compound & space group & case & theory & calculated smallest direct gap [eV] \\
\hline
(11-20)-oriented ZnCdMgSe3 surface & P3m1, trigonal & thickness t = 4.2 Å & r2SCAN & 2.890 \\